First-principles data

monoclinic hafnium oxide [P2₁/c], Sn on the Hf site (SnHf), charge -1, spin 1/2, about C1 symmetry, nucleus: O with 3 Hf at 2.12 to 2.19 Å and 1 Sn at 2.31 Å, 2.31 Å from the atom with the most spin / DD-PBE0 on HSE06 geometries (remark: this charge is never the stable one) / Fermi contact hyperfine coupling a_iso of ¹⁷O -103 MHz / ¹⁷O anisotropic HFCC A_aniso (A∥ = A_iso + 2A_aniso) -12.0 MHz / ¹⁷O C_Q -0.82 MHz / N↑ − N↓ in the atom's Voronoi cell 0.093 electrons
α-quartz SiO2 [P3221], C on O's site next to P on Si's site, charge +1, spin 1, about C1 symmetry, nucleus: O with 2 Si at 1.60 to 1.62 Å, 2.79 Å from the atom with the most spin / PBEsol on HSE06 geometries / Fermi contact hyperfine coupling a_iso of ¹⁷O -0.24 MHz / ¹⁷O anisotropic HFCC A_aniso (A∥ = A_iso + 2A_aniso) -2.52 MHz / ¹⁷O C_Q -4.93 MHz / N↑ − N↓ in the atom's Voronoi cell 0.035 electrons